Within r2SCAN+U, NaFe₂OCl₅ (space group P1) is found to have a volume of 24 Å3/atom.
Within DFT-r2SCAN, LaZnNTe (space group P6₃mc) is found to have a volume of 23 Å3/atom.
Fe₃Zn₂Ge (space group P6/mmm) was studied in DFT-r2SCAN, where its volume equals 15 Å3/atom.
orthorhombic Pd₂Sn (without spin polarization) was studied in DFT-r2SCAN, where its volume equals 17 Å3/atom.
CaCo₅ (space group P6/mmm) was studied in DFT-r2SCAN, where its volume equals 14 Å3/atom.
ZrCu2 (space group I4/mmm) was studied in DFT-r2SCAN, where its volume equals 15 Å3/atom.
L21 Au₂MnIn was studied in DFT-r2SCAN, where its volume equals 18 Å3/atom.
Within DFT-PBE, chalcopyrite BeSiAs₂ is found to have a volume of 19 Å3/atom.